Computed values

## orthorhombic La2Si2I (Imma, no. 74)
r²SCAN+rVV10 results
CIE L*: 69
redness (a*): 3
CIELAB b*: 9
CIELAB chroma C*: 10

## TiICl3 (P21/m)
r²SCAN+rVV10 results
volume per atom: 33.3 Å³/atom